AgF2 (silver(II) fluoride) (P21/c, monoclinic), under biaxial strain of +0.5% in the (001) plane / PET-OMat-S (machine-learned potential) / strain energy 0.057 meV per atom / average in-plane stress (σxx + σyy)/2 (tensile > 0) 0.115 GPa
NbRh (P4/mmm, tetragonal), (100) biaxial strain, ε∥ = +1.6%, ε⊥ = 0 / SevenNet-l3i5 (machine-learned potential) / strain energy 11.79 meV per atom / average in-plane stress (σxx + σyy)/2 (tensile > 0) 6.981 GPa
AlAs3GaIn (P3m1, trigonal), uniaxial [0001] strain of -3% / r²SCAN / strain energy 8.884 meV per atom / σ (uniaxial, tension positive) -3.813 GPa
2H-SnS2 (P-3m1), +0.75% shear strain between [0001] and [11-20] / r2SCAN+D3(BJ) / strain energy 0.037 meV per atom / shear stress 0.070 GPa